Crystal, Space group, System, Method, Magnetic moment [μB/atom]
Rb2IrF6, P-3m1, -, GGA-PBE, 0.11
rhombohedral FeCu5F8, R-3m, -, r²SCAN, 0.00
BiFe2SbO6, Cm, "+2% biaxial strain in the (100) plane, other dimensions held", GGA-PBE, 1.00
orthorhombic PbMn2O4, Ama2, -, PBE+U, 1.14
monoclinic PtV3Si4, Pm, -, GGA-PBEsol, 0.09
Mn2Te3, R-3c, "+1.6% biaxial strain in the (0001) plane, other dimensions held", GGA-PBEsol, 0.00
hexagonal MnTe (manganese telluride), P63/mmc, +1.2% biaxial strain in the (0001) plane, GGA-PBE, 1.12
orthorhombic Sn2MnZr, Pmm2, spins alternating (001) planes, GGA-PBEsol, 0.00
MnSnBi, Fmmm, -0.75% biaxial strain in the (010) plane, r²SCAN, 1.13
tetragonal Cu3Pt2Co3, P4mm, +5.4% shear strain between [001] and [110], DFT-LDA, 0.68
hexagonal Hg3MnRbF9, P-6c2, -, r²SCAN, 0.00
tetragonal In2EuSi2, P4mm, -, GGA-PBE, 1.37